{"formula": "K2BaThTe4", "sg": "P2/m", "xc": "r2SCAN+rVV10", "distance to the convex hull [meV/atom]": 26, "cohesive energy [eV per atom]": 4.16, "density [g/cm3]": 4.97, "heat of formation with spin-orbit effects included [eV per atom]": -1.601}
{"formula": "C15H21BrO", "sg": "P21", "xc": "r2SCAN+rVV10", "effective hole mass parallel to b [m_e]": 14, "hole mass along an axis tilted 21° from [101] [m_e]": 17}